a (100)-oriented Cs2VF4 surface [I4/mmm] (8.5-Å-thick slab) was studied in HSE06 hybrid DFT (remark: not the ground state), where its γ_surf equals 0.33 J/m^2. Within GGA-PBEsol, a (001)-oriented Ga4SiO8 surface [C2/m] (7.5-Å-thick slab) is found to have a γ_surf of 1.33 J/m^2. Within HSE06 hybrid DFT, a (0001)-oriented Pt2Au surface [P-3m1] (13.9-Å-thick slab) (remark: doubtful: it includes the strain energy of another functional's geometry) is found to have a γ_surf of 1.43 J/m^2. Within DFT-LDA, a (010)-oriented Sc2Te3 surface [P21/m] (10.1-Å-thick slab) (remark: doubtful: it includes the strain energy of another functional's geometry) is found to have a γ_surf of 0.71 J/m^2. Within GGA-PBEsol, a (001)-oriented LiBiF4 surface [I41/a] (5.6-Å-thick slab) is found to have a γ_surf of 0.56 J/m^2. Within DFT-LDA, the (0001) surface of hexagonal K3Bi [P63/mmc] (10.9 Å film) (remark: doubtful: it includes the strain energy of another functional's geometry) is found to have a γ_surf of 0.30 J/m^2. a (11-20)-oriented InSn2Te3 surface [P-3m1] (4.4-Å-thick slab) was studied in DFT-LDA (remark: doubtful: it includes the strain energy of another functional's geometry), where its γ_surf equals 0.31 J/m^2. a (11-20)-oriented GaSiO3 surface [P-31m] (9.4-Å-thick slab) was studied in MACE-MPA-0+D3(BJ) (machine-learned potential), where its γ_surf equals 1.23 J/m^2. The (110) surface of LaPt [Fm-3m] (4.2 Å film) was studied in HSE06 hybrid DFT (remark: doubtful: it includes the strain energy of another functional's geometry), where its γ_surf equals 0.93 J/m^2. Within mBEEF, a (110)-oriented Ti2TaSn surface [P4/mmm] (9.6-Å-thick slab) (remark: doubtful: it includes the strain energy of another functional's geometry) is found to have a γ_surf of 1.73 J/m^2. a (010)-oriented In3Ga2P2As3 surface [Cm] (6.2-Å-thick slab) was studied in GGA-PBEsol, where its γ_surf equals 0.67 J/m^2. Within DFT-LDA, the (100) surface of Zr2PdAl2 [P4/mbm] (19.4 Å film) (remark: doubtful: it includes the strain energy of another functional's geometry) is found to have a γ_surf of 2.09 J/m^2. a (010)-oriented ordered In0.5Ga0.5Sb surface [Pmc21] (7.7-Å-thick slab) was studied in HSE06 hybrid DFT (remark: doubtful: it includes the strain energy of another functional's geometry), where its γ_surf equals 0.40 J/m^2. When Se (P3121) is measured, the mean surface energy is 0.291 J/m² (sessile drop). a (001)-oriented Se surface [Cmcm] (11.3-Å-thick slab) was studied in HSE06 hybrid DFT (remark: doubtful: it includes the strain energy of another functional's geometry), where its γ_surf equals -0.44 J/m^2. Within BEEF-vdW, a (001)-oriented LaAuZn2 surface [Cmcm] (13.5-Å-thick slab) (remark: doubtful: it includes the strain energy of another functional's geometry) is found to have a γ_surf of 0.95 J/m^2. Within HSE06 hybrid DFT, a (111)-oriented Ni6Zn2C surface [Fm-3m] (12.5-Å-thick slab) (remark: doubtful: it includes the strain energy of another functional's geometry) is found to have a γ_surf of 2.08 J/m^2. Within r2SCAN meta-GGA, a (11-20)-oriented CsMnBiCl6 surface [P312] (13.7-Å-thick slab) is found to have a γ_surf of 0.17 J/m^2. Within HISS, a (11-20)-oriented HfZr2TiN4 surface [P-6m2] (6.2-Å-thick slab) (remark: doubtful: it includes the strain energy of another functional's geometry) is found to have a γ_surf of 2.43 J/m^2. Within HSE12, a (10-10)-oriented Mg3Y3AuCu2 surface [P-62m] (12.8-Å-thick slab) (remark: doubtful: it includes the strain energy of another functional's geometry) is found to have a γ_surf of 1.25 J/m^2. a (100)-oriented SrPdZnGa2 surface [I-4m2] (8.7-Å-thick slab) was studied in r2SCAN meta-GGA, where its γ_surf equals 0.96 J/m^2. a (100)-oriented MnRh2Sb surface [I4/mmm] (4.1-Å-thick slab) was studied in HSE06 hybrid DFT (remark: doubtful: it includes the strain energy of another functional's geometry), where its γ_surf equals 1.39 J/m^2. Within MS-PBEl, a (110)-oriented V5Pd surface [C2/m] (11.4-Å-thick slab) (remark: doubtful: it includes the strain energy of another functional's geometry) is found to have a γ_surf of 2.68 J/m^2. a (101)-oriented ZrNb4Mn5 surface [P4/mmm] (9.0-Å-thick slab) was studied in r2SCAN meta-GGA (remark: doubtful: it includes the strain energy of another functional's geometry), where its γ_surf equals 2.22 J/m^2. a (100)-oriented CoAg3Cu2 surface [C2/m] (16.4-Å-thick slab) was studied in HSE12 (remark: doubtful: it includes the strain energy of another functional's geometry), where its γ_surf equals 1.07 J/m^2. Within DFT-LDA, the (001) surface of Sr2TcO4 [I4/mmm] (12.8 Å film) (remark: doubtful: it includes the strain energy of another functional's geometry) is found to have a γ_surf of 0.95 J/m^2. The (100) surface of CaTiF6 [C2/m] (12.3 Å film) was studied in r2SCAN meta-GGA, where its γ_surf equals 0.33 J/m^2. The (100) surface of Ta2Ru5As [Pbam] (10.8 Å film) was studied in HSE06 hybrid DFT (remark: doubtful: it includes the strain energy of another functional's geometry), where its γ_surf equals 2.87 J/m^2. The (100) surface of Sc3CAs [Cmcm] (5.3 Å film) was studied in GGA-PBEsol, where its γ_surf equals 1.86 J/m^2. Within r2SCAN meta-GGA, a (11-20)-oriented CoCu surface [R-3m] (6.2-Å-thick slab) is found to have a γ_surf of 2.18 J/m^2. The (010) surface of MgCdZnTe3 [Imm2] (8.9 Å film) was studied in GGA-PBEsol, where its γ_surf equals 0.30 J/m^2. The (11-20) surface of CoO [P63mc] (8.6 Å film) was studied in GGA-PBEsol (remark: not the ground state; doubtful: the result may have an error that comes from the set-up or the analysis), where its γ_surf equals 0.77 J/m^2. a (001)-oriented Mg2PdSn2 surface [I41/amd] (9.8-Å-thick slab) was studied in MACE-MPA-0 (machine-learned potential), where its γ_surf equals 0.61 J/m^2.